[GGA-PBE] antifluorite diiridium phosphide (111), 12.9 Å thin film: work function φ = 4.97 eV
[r²SCAN] TiV4Si3 (101) [I4/mcm, tetragonal], 4.2 Å thin film: work function φ = 4.25 eV
[optB86b-vdW] B20 NiSi [P213], (001) surface, 4.5 Å film: work function φ = 4.89 eV [experiment: NiSi (Pnma): work function = 4.82 eV]
[GGA-PBEsol] ordered Sn0.5Ge0.5Sb2Se4, silicon incorporated on the antimony sublattice (Si_Sb) (site 3 of 4) in a sheet, 25% Si doping (remark: doubtful): work function φ = 5.18 eV
[r²SCAN] ZrTiCoSi2 (100) [I-4m2, tetragonal], 3.8 Å thin film: work function φ = 3.68 eV
[GGA-PBEsol] LiGa3 (111) [Pm-3m, cubic], 7.0 Å thin film: work function φ = 4.04 eV
[GGA-PBEsol] Ti2CN (110) [P4/mmm, tetragonal], 10.6 Å thin film: work function φ = 3.53 eV
[rVV10] ZrSnS2Se2 [P2/m, monoclinic], two-dimensional crystal, 2 ML: work function φ = 6.02 eV
[GGA-PBE] TiPt, (100)-oriented slab, thickness ≈ 9 Å, Pd substituted for the outermost Pt: work function φ = 4.25 eV
[r²SCAN] In (indium) [Im-3m, cubic], (110) surface plane, 15.8 Å thin film: work function φ = 3.99 eV [experiment: In (I4/mmm): work function = 4.1 eV (approximate)]
[GGA-PBE] HfSnS4, chlorine incorporated on the sulfur sublattice (Cl_S) (next to 2 Hf and 1 Sn) in a sheet, 6.25% Cl doping: work function φ = 5.65 eV
[r²SCAN] CoNiGeSi (010) [Pmn21, orthorhombic], 10.5 Å thin film: work function φ = 4.84 eV
[PBE+D3(BJ)] ZrTe2 (zirconium ditelluride) [P-3m1, trigonal], two-dimensional crystal, 4 ML: work function φ = 4.88 eV
[RPBE] tetragonal tin monophosphide (100), 9.5 Å thin film: work function φ = 4.77 eV
[r2SCAN+D3(BJ)] Cs, (110) film, about 8 Å thick: work function φ = 1.99 eV
[r²SCAN] FeNiB2, (010) film, about 9 Å thick (on the ordered crystal's own axes), with Co for the outermost Fe: work function φ = 5.18 eV